Computed values

With LDA, we obtain for PbZnS₂ (P6̄m2) (remark: without LO-TO splitting) a highest Γ-point phonon frequency of 356 1/cm.